formula; space group; theory; result
Ce2(CN2)N2; P-3m1; r2SCAN; "average Bader charge of Ce 2.13 e; average Bader charge of C 1.73 e; average Bader charge of N -1.50 e"
Ag3Te2; P-421m; r2SCAN+rVV10; "average Bader charge of Ag 0.15 e; average Bader charge of Te -0.23 e"
cesium silver mercury chloride (Cs3AgHg2Cl8); P-3m1; r2SCAN+rVV10; "average Bader charge of Cs 0.88 e; average Bader charge of Ag 0.66 e; average Bader charge of Hg 0.85 e; average Bader charge of Cl -0.63 e"
Ca2SeS; R-3m; r2SCAN; "average Bader charge of Ca 1.51 e; average Bader charge of Se -1.49 e; average Bader charge of S -1.53 e"
Mg3Zn8Ga; R3m; r2SCAN; "average Bader charge of Mg 1.56 e; average Bader charge of Zn -0.55 e; average Bader charge of Ga -0.28 e"
manganese indium fluoride (MnInF5); Immm; r2SCAN+U; "average Bader charge of Mn 1.68 e; average Bader charge of In 2.24 e; average Bader charge of F -0.78 e"
calcium palladium ruthenium oxide (Ca2PdRuO6); C2/m; r2SCAN; "average Bader charge of Ca 1.61 e; average Bader charge of Pd 1.35 e; average Bader charge of Ru 2.00 e; average Bader charge of O -1.10 e"
strontium rhodium indium germanide (SrRh4In2Ge4); I-42m; r2SCAN; "average Bader charge of Sr 1.39 e; average Bader charge of Rh -0.74 e; average Bader charge of In 0.54 e; average Bader charge of Ge 0.13 e"